## a-InGaZnO4 at a low density of 4.75 g/cm³, O atom (bonded to 3 Ga at 1.85 to 1.94 Å), quenched sample no. 1, free of defects
LAK on r2SCAN geometries results
remark: such values missed their lab check; a learned potential made the glass
quadrupole coupling C_Q of ¹⁷O: 3.90 MHz